Computed values

At the r2SCAN-D4/SMD//B3LYP-D4 level, Si-O cleavage by aqueous HF/HCl in a SiF3-OSi(OH)3 cluster representing SiO2 (microsolvated by 3 additional H2O, c(preassociated etchant) = 1 mol/L, associative path) (remark: this method missed its lab check; in ωB97M-V/SMD it lies below a neighboring minimum, so is no barrier from that side) shows a Gibbs energy of the third transition state relative to the separated reactants (H transfer, 25 °C) of 13.4 kJ/mol.
According to PBE0-D3(BJ)//ωB97X-D3(BJ), the gas-phase dissociative electron attachment e⁻ + tmeda → CH3NCH2CH2N(CH3)2 + CH3⁻ (parent molecule: tetramethylethylenediamine) (remark: not checked against measurements) has a thermochemical threshold energy at 0 K of 3.20 eV.
At the HISS level, amorphous indium gallium oxide (In:Ga = 1:2 in atomic ratio) with interstitial oxygen (site with a peroxide configuration at q = 0, O–Ga = 1.93 Å and O–In = 2.58 Å on one O, O–In = 2.09 and 2.22 Å on the other, EF at the CBM, referenced to ½O2) (remark: a learned potential made the glass; not checked against measurements, and a related check on crystals missed; one site in one model) shows a formation energy (charge 0) of 0.69 eV and a formation energy (charge -2) of -2.21 eV.
According to PBE0-D3(BJ)//ωB97X-D3(BJ), the gas-phase dissociative ionization e⁻ + ZrCl3(OPh) → ZrCl2(OPh)⁺ + Cl + 2 e⁻ (remark: not checked against measurements) has a thermochemical threshold energy at 0 K of 12.03 eV.
According to CCSD(T)//PBE0-D3(BJ), the gas-phase reaction TiF(OH)3 → Ti(OH)3 + F has a bond dissociation enthalpy at 298 K of 560.3 kJ/mol.
According to HSE06 band edges on the r2SCAN+rVV10 line-up, a shorted capacitor of polar (Pca21) Hf0.5Zr0.5O2 (111) between Ru(0001) electrodes (6 cation planes thick, ordered alloy, hcp Ru strained to fit the film, abrupt single-domain model, polarization counted from cubic fluorite, with 1/2 O added and 1/2 H added for each outermost cation at its top interface, polarized away from the top interface) (remark: this method missed its lab check) has an electron barrier (interface that the polarization points away from) of 2.75 eV, an electron barrier (interface that the polarization points toward) of 2.51 eV, a hole barrier (interface that the polarization points away from) of 2.99 eV and a hole barrier (interface that the polarization points toward) of 3.24 eV.
According to HSE06 (partly with r2SCAN force constants) + T-matrix and Boltzmann transport, interstitial As in alpha-Al2O3 (defect charge +3, conc. 1E20 cm-3, w/o free-carrier scattering, directional avg.) (remark: the same calculation in r2SCAN missed its lab check on dopants that give free carriers; the defect's scattering is probably a little low) has a lattice thermal conductivity at 300 K (free paths limited by boundaries to 20 nm) of 9.03 W/(m K), a lattice thermal conductivity at 300 K (free paths limited by boundaries to 100 nm) of 13.5 W/(m K) and a lattice thermal conductivity at 300 K (free paths limited by boundaries to 1000 nm) of 19.9 W/(m K).
At the LAK on r2SCAN geometries level, an O atom (bonded to 1 In, 1 Ga and 1 Zn; 3.52 Å from the defect) at interstitial H (charge -1; as a hydroxyl; nearest metals Zn at 2.6 Å, Zn at 2.7 Å, In at 2.7 Å, In at 2.9 Å and Zn at 3.4 Å) in amorphous InGaZnO4 (remark: such values missed their lab check; a learned potential made the glass; it may ionize in a larger cell; metals trap two of the electrons, and in HSE06 such forms are almost never as stable as charge +1) shows a quadrupole coupling C_Q of ¹⁷O of 4.37 MHz.
According to r2SCAN ΔSCF on r2SCAN+rVV10 geometries, an In atom (bonded to 3 C, and to O of the surface) of intact adsorbed InMe3 on silicon (100) surface (2×1) whose dimers each carry one hydrogen atom and one OH group, with all the groups on the same side of the row (θ = 0.85 nm⁻²) (remark: its lab check passed, but had no case like this; its calibration, in a metal, may not carry over) has a core-level In 3d5/2 binding energy (from the vacuum level of the adsorbate-free surface, calibrated to one measured line) of 448.42 eV.
According to harmonic transition-state theory on rev-vdW-DF2, the bond-breaking step that turns adsorbed CNH2 into adsorbed CNH plus hydrogen adatom on Si/Ti-terminated Ti5Si3(0001) (remark: this method missed its lab check on barriers; the program warned about an electronic state; the barrier may be too low, as DFT didn't follow the whole path) has a log10 of the forward rate constant in s⁻¹ (200 °C) of 6.6, a log10 of the forward rate constant in s⁻¹ (300 °C) of 7.9, a log10 of the forward rate constant in s⁻¹ (400 °C) of 8.7 and a log10 of the backward rate constant in s⁻¹ (300 °C, per site at unit coverages) of -5.7.
At the a collision-limit estimate on PBE0-D3(BJ) level, the gas-phase reaction TeBr2 → TeBr + Br (remark: not checked against measurements; spin-orbit coupling is treated only roughly) shows a log10 of an upper bound on the high-pressure rate constant in s⁻¹ (200 °C) of -6.8, a log10 of an upper bound on the high-pressure rate constant in s⁻¹ (300 °C) of -2.9 and a log10 of an upper bound on the high-pressure rate constant in s⁻¹ (400 °C) of -0.2.
According to r2SCAN+rVV10, the reaction Si-C + H2O → Si-OH + H-C of one molecule with one Si-C bond in SiBCN (amorphous, 8 at% H, model formula Si28B24N54C8H10) (transition-state structure for one Si–C bond (initially 1.93 Å) chosen for its low-lying TS, where the attacked Si has 3 N and 1 C neighbors and the leaving C has 2 B and 2 Si, at 95°, 112° and 129° to the bond) (remark: the glass is a bond-switching model; other bonds change too; a higher saddle may lie on the way) has an imaginary wavenumber with the rest of the glass held still of 56 cm-1, a distance from the attacked Si to the leaving C of 2.91 Å, a distance from the attacked Si to the molecule's O of 1.67 Å, a distance from the molecule's O to the transferred H of 0.99 Å and a distance from the leaving C to the transferred H of 2.05 Å.
According to ωB97M-V//ωB97X-D3(BJ), the reaction BBr3(CO)(g) → BBr3(g) + CO(g) (remark: not checked against measurements) has a bond dissociation energy at 0 K of 0.00 eV.
At the DD-PBE0 level, an O vacancy in amorphous In-Zn oxide (In:Zn = 2:1) (168-atom sample no. 5) (remark: a learned potential made the glass; not checked against measurements; corrected for the glass's own relaxation) shows a long-range migration barrier from the deepest site (charge +2) of 1.07 eV.
At the CCSD(T)//ωB97X-D3(BJ) level, the gas-phase ion-pair formation e⁻ + NbOF3 → NbOF2⁺ + F⁻ + e⁻ (remark: not checked against measurements; some of this molecule's thresholds have a large triples correction) shows a thermochemical threshold energy at 0 K of 11.69 eV.
According to GGA-PBEsol, Si,C-codoped wurtzite Al0.67Sc0.33N with 4.17% of the cation sites occupied by Si and 4.17% of the anion sites by C (0 GPa, Al30Sc16Si2C2N46 quasirandom supercell, single configuration) (remark: not checked against measurements) has a lattice constant a of 3.271 Å and a lattice constant c of 4.958 Å.